Within r2SCAN on r2SCAN+rVV10 geometries, a Si atom (bonded to 2 H and N, and to Ni of the surface) of intact adsorbed trisilylamine on bare NiSi(010), in the setting Pnma, whose b is the shortest axis (coverage 0.89 per nm²) (remark: the thin slab distorts; the surface is metastable, as it has a lower form; partly dissociated, with a bond stretched by over 18%; at best metastable, as a reacted form is lower) is found to have a ground-state Bader charge of Si of 2.25 e, a net Bader charge of the core-ionized silicon atom, core-hole charge included of 1.35 e and a ΔN_Bader of the adsorbate (core-hole state minus ground state, overestimates charge transfer) of 1.14. Within r2SCAN meta-GGA, the F interstitial in iridium (Fm3̄m) (F at its preferred site, with 4 Ir in its coordination shell) is found to have a Bader charge on F of -0.64 e and a QTAIM atomic basin volume of F of 6.6 Å^3. The reaction O-TaCl4* + H2O → O-TaCl3(OH)* + HCl (co-reactant's ligand exchange; following O-H* + TaCl5 → O-TaCl4* + HCl; the grafted Ta is bonded to one O and one OH of the surface) on amorphous InGaZnO4 with 6.9 OH per nm² (1.16 nm² cell) was studied in ωB97M-V//r2SCAN+rVV10 (remark: r2SCAN+rVV10 missed its lab check on barriers; a higher saddle may lie on the way; one patch of a glass that a learned potential made; other bonds change too), where its surface reaction barrier from the adsorbed reactant, E_act equals 1.23 eV and its overall energy barrier including desorption (largest rise from any state to a later one) equals 1.23 eV. Within scalar-relativistic PBE0, the Mg–Au pair (neutral atoms, isolated) (lowest-energy electronic solution found, vs. two non-interacting atoms) (remark: not checked against measurements) is found to have an interatomic potential energy U(r) at r = 2 Å of -0.354 eV and an interatomic potential energy U(r) at r = 2.2 Å of -1.364 eV. the Si–S pair (neutral atoms, isolated) (lowest-energy electronic solution found, vs. two non-interacting atoms) was studied in scalar-relativistic Hartree-Fock (remark: not checked against measurements), where its interatomic potential energy U(r) at r = 0.125 Å equals 11300.9 eV, its interatomic potential energy U(r) at r = 0.15 Å equals 8279.4 eV, its interatomic potential energy U(r) at r = 0.2 Å equals 4809.1 eV, its interatomic potential energy U(r) at r = 0.25 Å equals 3024.3 eV, its interatomic potential energy U(r) at r = 0.3 Å equals 2038.8 eV and its interatomic potential energy U(r) at r = 0.35 Å equals 1464.4 eV. Within transition-state theory on rev-vdW-DF2//r2SCAN+rVV10, the reaction N-H* + HfCp2Me2 → N-Hf(C5H5)2Me* + CH4 (HfCp2Me2 = bis(cyclopentadienyl)dimethylhafnium) at a full inhibitor layer of acetylacetone (enol) (bound by Hacac + NH2* → C5H7O2* + NH3; 3.4 per nm²), less one molecule per cell, on amorphous Si3N4 with 4.3 NH2 and 4.3 NH per nm² (1.16 nm² cell, gas at 10 Pa) (remark: not checked against measurements; its edge-sharing tetrahedra may be unusually reactive; one patch of a glass that a learned potential made; the slab has a lower form; with estimated vibrations) is found to have a log10(net TOF / s⁻¹) at 150 °C, without competing reactions of -28.4, a log10(net TOF / s⁻¹) at 250 °C, without competing reactions of -23.6 and a log10(net TOF / s⁻¹) at 350 °C, without competing reactions of -20.2. The reaction H* + H* → H2(g) (recombinative desorption) at neighbouring atoms of two dimers in one row (Ge-H and Ge-H) on otherwise clean Ge(001)-2×1 in which one P atom replaces the first atom's dimer partner (A = 2.56 nm² per surface cell) was studied in r2SCAN+rVV10 (remark: this method missed its lab check on barriers), where its activation energy equals 1.63 eV and its reverse activation barrier measured from the adsorbed final state equals 0.25 eV. Within optB88-vdW//rev-vdW-DF2, the reaction AlH2(Cp)* → AlH(Cp)* + H* on Al-terminated Al3Ta(110) (remark: the same calculation in rev-vdW-DF2 missed its lab check; the top lies below the separated reactants or products) is found to have a reaction barrier measured from the adsorbed reactant of 0.74 eV and an ETS − E(gas-phase reactant) of -1.70 eV. Within harmonic transition-state theory on optB88-vdW//rev-vdW-DF2, the reaction MoH2(cyclo[CCHCHCHCH])(Cp)* → MoH2(Cp)* + cyclo[CCHCHCHCH]* on Mo(110) (remark: the same calculation in rev-vdW-DF2 missed its lab check on barriers) is found to have a log10 of the rate constant of the forward reaction in s⁻¹ at 200 °C of 5.1, a log10 of the rate constant of the forward reaction in s⁻¹ at 300 °C of 6.5, a log10 of the rate constant of the forward reaction in s⁻¹ at 400 °C of 7.4 and a log10 of the reverse rate constant in s⁻¹ at 300 °C, per site at unit coverages of 6.9. The reaction YCl* + 2 F* → Y vacancy + YF2Cl(g) at a top Y atom (originally bonded to 3 O and 3 F) on fluorinated bixbyite Y2O3(111), with 3.1 F per nm² (1.94 nm² cell) was studied in rev-vdW-DF2//r2SCAN+rVV10 (remark: not checked against measurements), where its energy to desorb the etch product equals 7.89 eV. the reaction Al(EtCp)* → Al* + (EtCp)* on Al-terminated RuAl(100) was studied in rev-vdW-DF2 (remark: DFT didn't follow the whole path), where its dTS(Al-C), breaking bond equals 2.86 Å, its ν_imag of the transition state (magnitude, slab frozen) equals 57 cm⁻¹, its q_ads(TS), net Bader charge equals -2.06 e and its ZPE correction to the forward barrier equals -0.12 eV. Lu_Al-V_Al pair in Al₃Lu (Pm3̄m) was studied in r2SCAN meta-GGA (remark: this method missed its lab check on diffusion in compounds), where its effective defect formation energy in the stoichiometric compound at 300 °C equals 3.30 eV. The reaction O-WF5* + H2O2 → O-WF4(OOH)* + HF (co-reactant's ligand exchange; following O-H* + WF6 → O-WF5* + HF; the grafted W is bonded to one O of the surface) on hydroxylated (101) surface of α-cristobalite SiO₂, 4.9 OH nm⁻², all single silanols (A = 1.63 nm² per surface cell) was studied in RPBE//r2SCAN+rVV10 (remark: r2SCAN+rVV10 missed its lab check on barriers; a lower path may exist), where its surface reaction barrier from the adsorbed reactant, E_act equals 1.33 eV, its ETS relative to separated reactants equals 1.00 eV, its reverse activation barrier measured from the adsorbed final state equals 0.08 eV and its overall energy barrier including desorption (largest rise from any state to a later one) equals 1.33 eV. A Ge atom (bonded to 3 H, and to 3 Cu of the surface; one of 2 alike) of intact adsorbed Ge2H6 on clean Cu(111) surface (1.14 nm⁻² coverage) was studied in r2SCAN ΔSCF on r2SCAN+rVV10 geometries (remark: its lab check passed, but had no case like this; partly dissociated, with a bond stretched by over 18%; a 3p hole stands in for the 3d one; at best metastable, as a reacted form is lower), where its Fermi-referenced Ge 3d5/2 XPS binding energy calibrated to a single measured peak equals 29.42 eV. Within scalar-relativistic ωB97M-V, the Ru–Xe pair (neutral atoms, isolated) (lowest-energy electronic solution found, vs. two non-interacting atoms) (remark: not checked against measurements) is found to have an interatomic potential energy U(r) at r = 0.35 Å of 8922.9 eV, an interatomic potential energy U(r) at r = 0.4 Å of 6164.0 eV, an interatomic potential energy U(r) at r = 0.45 Å of 4456.3 eV, an interatomic potential energy U(r) at r = 0.5 Å of 3315.4 eV, an interatomic potential energy U(r) at r = 0.6 Å of 1892.5 eV and an interatomic potential energy U(r) at r = 0.7 Å of 1096.1 eV. Experiment gives GaAs (F-43m) at ambient pressure a = 5.65 Å (300 K). GaAs (F-43m) (under a constant hydrostatic pressure of 4 GPa) was studied in GGA-PBEsol, where its cell length a equals 5.566 Å. a free-standing (101) film of 8 cation layers cut from polar orthorhombic (Pca21) ZrO2 (polar axis c, 1×2 cell, with 3 × (F⁻ added on the positive face and O replaced by F on the negative face) per 74 Å² cell) was studied in one-shot HSE06 on r2SCAN+rVV10 orbitals and geometries (remark: not checked against measurements; the k-mesh can miss a band edge), where its ionization energy I at the face with positive polarization charge equals 8.22 eV, its ionization energy of the negative polar surface equals 7.03 eV, its electron affinity of the positive polar surface equals 3.59 eV, its Eea (negatively polarised face) equals 2.41 eV and its computed E_gap (counting any surface states) equals 4.62 eV. The H interstitial adjacent to a Pt substitutional in diamond cubic silicon (charge -1, C1 but nearly Cs symmetry, local vibrational mode: the 2nd highest of 3, a bend or wag of H across its bond to Pt) was studied in HSE06 at r2SCAN's lattice (remark: the ground state's spin is unsure), where its harmonic vibrational frequency (64-site supercell, single k-point) equals 641 cm⁻¹. Within LDA on r2SCAN+rVV10 geometries, an isolated slab with 6 metal-atom layers built from bulk P21/c Hf₀.₅Zr₀.₅O₂ in the (100) orientation (alternating Hf/Zr layers, coverage of 2 H₂O per 27 Å² surface cell on each side) (remark: the same calculation in r2SCAN+rVV10 missed its lab check) is found to have a specific surface energy (mean of both faces, relative to the crystal and free H2O at 0 K) of -0.56 J/m² and a ΔE per adsorbed H₂O with respect to the clean film (negative when adsorption is favored) of -2.118 eV. Mg on Si's site next to interstitial C in 4H-SiC (P63mc) (4H polytype, charge 0, on the Si site with 4 C at 1.88 to 1.89 Å and the C site with 4 Si at 1.88 to 1.90 Å) was studied in r2SCAN meta-GGA (remark: such values missed their lab check), where its C 1s XPS binding energy shift from the pristine host (initial-state approximation, one atom 3.8 Å away from the defect center) equals 0.37 eV, its initial-state EB(defective) − EB(pristine) for Si 2p, averaged over 2 atoms 3.9 Å from the defect center equals -0.24 eV and its C 1s XPS binding energy shift from the pristine host (initial-state approximation, one atom 3.9 Å away from the defect center) equals 0.32 eV. an adlayer of (CH₃)₃CN on the Si-terminated (101̄2) surface of NbSi₂ (in-plane cell area 2.05 nm²) was studied in rev-vdW-DF2 (remark: not checked against measurements), where its adlayer energy of formation normalized per adsorbate, 0.5 adsorbates per nm², reference gases CH₄, NH₃ and H₂ equals 1.50 eV, its adlayer energy of formation normalized per adsorbate, 1.0 adsorbates per nm², reference gases CH₄, NH₃ and H₂ equals 1.52 eV, its adlayer energy of formation normalized per adsorbate, 1.5 adsorbates per nm², reference gases CH₄, NH₃ and H₂ equals 1.54 eV, its adlayer energy of formation normalized per adsorbate, 2.0 adsorbates per nm², reference gases CH₄, NH₃ and H₂ equals 1.57 eV, its adlayer energy of formation normalized per adsorbate, 2.4 adsorbates per nm², reference gases CH₄, NH₃ and H₂ equals 1.64 eV and its adlayer energy of formation normalized per adsorbate, 2.9 adsorbates per nm², reference gases CH₄, NH₃ and H₂ equals 1.74 eV. Bi-doped InAs (F-43m, 2.8×10²⁰ cm⁻³, 1.56% of As sites substituted) (neutral dopants in a periodic supercell, lattice constants fixed at the undoped r2SCAN+rVV10 values, without SOC) was studied in TASK on r2SCAN geometries (remark: not checked against measurements), where its folding-corrected conduction band slope dE/dk relative to the undoped band's, at the energy one electron per dopant would fill up to equals 1, its unfolded conduction band (CB) weight at the Fermi level for an electron density equal to the dopant density equals 99 %, its bismuth admixture in the conduction band at the level reached if each dopant gave one electron equals 0.5 % and its contribution of the replaced host atom to the conduction band before doping, at the Fermi level for one electron per dopant equals 0.7 %. Within RPBE//rev-vdW-DF2, the surface reaction cyclo[CH₂CH₂CHCHCH](ads) → CpH(ads) + H(ads) on Al/Sc-terminated Al₃Sc(111) (remark: not checked against measurements) is found to have a ΔrE for separately adsorbed species of 0.02 eV. Within HSE06+rVV10 on r2SCAN+rVV10 geometries, 1T-ZrS₂ monolayer, free-standing, with one top-side S point vacancy and one Mg atom (remark: not checked against measurements) is found to have an Ea for penetration of the sheet from above, from the landing site of 2.20 eV and an Ea for penetration of the sheet from below, from the landing site of 1.82 eV. Within RPBE//rev-vdW-DF2, Ru(cyclo[CH2CHCHCHCHCH]) adsorbed on Ru(0001) precovered with 9.8 O per nm² (in-plane cell area 1.02 nm²) (remark: the same calculation in rev-vdW-DF2 missed its lab check on clean surfaces; it binds differently on the clean surface) is found to have a shift in adsorption energy vs. the clean surface (positive if weaker) of 0.00 eV. Within transition-state theory on r2SCAN+rVV10, methoxo(methyl)bis(methylcyclopentadienyl)hafnium adsorbed on a full inhibitor layer of acetic acid (bound by AcOH → C2H3O2* + ½ H2; 7.4 per nm²) on clean W(110) surface (A = 1.48 nm² per cell) (remark: not checked against measurements; with estimated vibrations) is found to have a 150 °C rate constant for desorption as the intact molecule, as log10(k/s⁻¹) of 12.4. Within r2SCAN+rVV10//rev-vdW-DF2, the reaction Mo(NH2)Cp2* → Mo(NH2)(Cp)* + (Cp)* on Mo/N-terminated β-Mo2N(001) (remark: this method puts whole depositions too far uphill) is found to have a ΔrE for separately adsorbed species of -0.70 eV. Within scalar-relativistic MP2, an isolated pair of neutral Ne and Si atoms (lowest electronic state found, relative to the separate atoms) (remark: not checked against measurements) is found to have an interatomic potential energy U(r) at r = 2.4 Å of 0.167 eV, an interatomic potential energy U(r) at r = 2.6 Å of 0.070 eV and an interatomic potential energy U(r) at r = 2.8 Å of 0.023 eV. Within r2SCAN+rVV10, 1T-PtSe₂ monolayer, free-standing, with one top-side Se point vacancy and one Hf atom (TS for passing through the sheet) is found to have an out-of-plane position relative to the sheet center plane of -2.22 Å, a Bader charge of Hf of 1.60 e, a Hf magnetic moment (Hirshfeld) of 0.45 μB, a total magnetization of 0 μB, a d_min(Hf–Se) of 2.43 Å and a d_min(Hf–Pt) of 2.96 Å. One impact of a neutral 6.8 eV Xe atom on bare Pt(111) (incident at 30° from the normal, on a line that passes 0.41 Å from Pt at the top and 0.81 Å from Pt 2.3 Å below the top, slab at 0 K) was studied in r2SCAN molecular dynamics (remark: one trajectory, not a mean), where its maximum Xe penetration depth (measured from the highest target atom, negative above it) equals -1.85 Å, its r_min(projectile–Pt) over the trajectory equals 2.06 Å and its highest recoil energy among the slab's platinum atoms equals 3.31 eV. Within PBE0-D3(BJ)//ωB97X-D3(BJ), gaseous MoCp(allyl)(CO) (name: (allyl)(carbonyl)(cyclopentadienyl)molybdenum) (remark: not checked against measurements) is found to have a vertical detachment energy of the anion of 1.59 eV. a-In-Ga-Zn-O (In:Ga:Zn = 1:3:2) containing an O_i defect (at a site where it rests at charge 0 as a peroxide ion, with O bonded to Ga at 1.88 Å, Zn at 2.08 Å, and O bonded to Ga at 1.84 Å) was studied in HISS (remark: a learned potential made the glass; not checked against measurements, and a related check on crystals missed; a single hole may be bound too weakly; one site in one model), where its Ec − ε(0/-) equals 1.54 eV, its Ec − ε(-/2-) equals 1.92 eV, its ε(0/-) − Ev equals 2.21 eV and its ε(-/2-) − Ev equals 1.83 eV.